Calculated properties

In$_2$NSb (R3m), -1.5% axial strain in the [11$\bar{2}$0] direction
functional: r²SCAN
lattice parameter a: 3.955 Å
unit-cell edge length c: 21.48 Å
ρ: 6.324 g/cc
avg. NN distance r$_{NN}$: 2.346 Å
min. Sb–1NN distance: 2.758 Å
maximum distance from Sb to its first-shell neighbors: 2.929 Å

Mn$_2$CoB$_2$O$_6$ (Pnnm)
functional: PBE+U
lattice parameter a: 4.627 Å
unit cell dimension b: 5.638 Å
unit-cell edge length c: 8.875 Å

Mg3Zn3Al4N8 (C2)
functional: r²SCAN
lattice parameter a: 10.75 Å
unit cell dimension b: 6.781 Å
unit-cell edge length c: 5.508 Å
ρ: 4.045 g/cc
avg. NN distance r$_{NN}$: 1.940 Å
conventional unit-cell parameter β: 91.46 deg

ZrSiC$_2$ (R3m), +2.25% axial strain in the [0001] direction
functional: r²SCAN
lattice parameter a: 3.291 Å
unit-cell edge length c: 17.28 Å
ρ: 4.406 g/cc
avg. NN distance r$_{NN}$: 1.989 Å
min. Zr–1NN distance: 2.125 Å
maximum distance from Zr to its first-shell neighbors: 2.301 Å